First-principles data

formula	symmetry	functional	volume [Å³ per atom]
monoclinic VZn2Li3N4	C2, No. 5	PBEsol	10